BaAg2BiAs in P4/nmm, (100) surface, 4.7 Å film by GGA-PBEsol → γ<sub>surf</sub> 0.66 J/m²
Sc<sub>2</sub>RuCo(110) surface in P4/mmm, No. 123, 11.1 Å thick layer by optB86b-vdW (remark: doubtful: it includes the strain energy of another functional's geometry) → γ<sub>surf</sub> 2.13 J/m²